Simulation summary

1. V2Se5 in P2_1/m, monoclinic: PBEsol+DMFT largest paramagnetic-state d-shell local moment at long times 1.442 μ_B, instantaneous d-shell moment (maximum over sites) 2.183 μ_B
2. TiRuBr6 in P-31m, trigonal, +1% biaxial strain in (0001), no Poisson relaxation: r²SCAN+rVV10 strain energy E_s 0.281 meV atom⁻¹, half-trace of the in-plane stress tensor (compression negative) 0.305 GPa
3. CaSnZn2O4 in P2/m: GGA-PBEsol calculated lowest direct band-gap energy E_dir 0.918 eV
4. Li3Ge in Fm-3m: LDA (VWN) mean density of states in a window of roughly ±0.2 eV centred on E_F 0.327 states/eV per atom, average Fermi velocity 7.622 10⁵ m/s